Simulation summary

Task: estimate the HSE06 hybrid DFT result for an O vacancy with added NH near the interface of amorphous Al2O3 on amorphous InGaZnO4 (5.1 Å into the amorphous Al2O3 from interface 1) (remark: one site in one model; the passivant doesn't stay bonded at the defect; this method missed its lab check).
Answer: isotropic N-14 hyperfine coupling of the atom with the most spin (charge state +1) 22.8 MHz

Task: estimate the HSE06 hybrid DFT result for oxygen-vacancy–nitrogen complex near the interface of an amorphous SiO2 film on amorphous InGaZnO4 (1.3 Å into the a-InGaZnO4 from interface 1) (remark: one site in one model; the passivant doesn't stay bonded at the defect; this method missed its lab check).
Answer: isotropic N-14 hyperfine coupling of the atom with the most spin (charge state +4) 11.1 MHz

Task: estimate the HSE06 hybrid DFT result for oxygen-vacancy–nitrogen complex near the interface of an amorphous Al2O3 film on amorphous InGaZn4O7 (0.2 Å into the a-Al2O3 from interface 1) (remark: one site in one model; this method missed its lab check).
Answer: isotropic N-14 hyperfine coupling of the atom with the most spin (charge state 0) 22.5 MHz

Q: What does HSE06 hybrid DFT give for an O vacancy with added NH near the interface of amorphous HfO2 on amorphous In2O3 (1.3 Å into the amorphous In2O3 from interface 1) (remark: one site in one model; the passivant doesn't stay bonded at the defect; its depth differs with its charge; this method missed its lab check)?
A: The isotropic N-14 hyperfine coupling of the atom with the most spin (charge state +3) is 22.0 MHz.